{"compound": "O diffusion along the coincidence interface of Rh(111) with Ta-terminated WC-type TaN(0001)", "system": "coincidence-site match of 16:13 surface cells, θ = 13.9°, TaN strain 1.5%, 1.5%", "method": "DFT-PBEsol", "remark": "the same calculation in r2SCAN missed its lab check; an idealized interface", "solute segregation energy from the preferred site in bulk rhodium (negative for binding) [eV]": -3.65}
{"compound": "P at the Σ11 (113)[1-10] symmetric tilt grain boundary in fcc Rh", "system": "with 1.19 solute atoms per square nanometre", "method": "DFT-r2SCAN", "remark": "this method missed its lab check", "segregation energy at the most stable site, relative to the most stable site in bulk Rh (negative = bound) [eV]": -0.78}
{"compound": "O diffusion along the coincidence interface of Rh(111) with two sheets of graphene", "system": "matched at 13:16 surface cells, rotated by 13.9°, graphene strained by -1.6% and -1.6%", "method": "rev-vdW-DF2", "remark": "the same calculation in r2SCAN missed its lab check; an idealized interface", "solute segregation energy from the preferred site in bulk rhodium (negative for binding) [eV]": -2.97}